[r2SCAN, from the Fermi surface] tetragonal CaZn2Si2 (space group I4/mmm, no. 139): average plasma frequency = 4.04 eV
[r2SCAN] tetragonal CoNiBe2 (space group P4/mmm, no. 123), (310)-oriented surface, NM calculation: surface energy γ = 3.21 J/m²
[r2SCAN] monoclinic FeCoGe2 (space group P2_1, no. 4), (10-2)-oriented surface: surface energy γ = 1.20 J/m²
[HSE06, without spin-orbit coupling] orthorhombic SiS2 (silicon disulfide) (space group Ibam, no. 72), wavelength: 248, thickness: 2000, diameter: 50, bias: 3, gap: HSE06, bands: semilocal: calculated photodiode band gap = 4.26 eV
[HSE06] hexagonal KSc2GaO5 (space group P6_3/mmc, no. 194): calculated smallest valence-to-conduction band separation at the same k-point = 5.30 eV, density = 4.20 g cm⁻³, signed distance to the hull of all other phases (positive above) = 78 meV per atom
[r2SCAN] trigonal ZnBe15O16 (space group P3m1, no. 156): V/N = 7.1 Å3/atom
[r2SCAN] beta-HfB2O5: calculated bandgap = 5.01 eV
[HSE06] pyrochlore Lu2Ti2O7 (space group Fd-3m): calculated bandgap = 4.43 eV
[r2SCAN] hexagonal ScPtIn (space group P-62m, no. 189), (30-32)-oriented surface: surface energy γ = 1.27 J/m²
[r2SCAN+rVV10] rhombohedral LiCu2Bi7Sb2 (space group R3m, no. 160): shear modulus G = 14 GPa, E-modulus = 37 GPa
[r2SCAN+U] monoclinic Ca2FeOsO6 (space group P2_1/m, no. 11): magnetization M = 0.00 μB per atom
[r2SCAN] tetragonal PtZn4 (space group I4/m, no. 87): density = 10.85 g cm⁻³, signed distance to the hull of all other phases (positive above) = 24 meV per atom, cohesion energy = 2.64 eV/atom, density of states at the Fermi level = 0.21 per eV per atom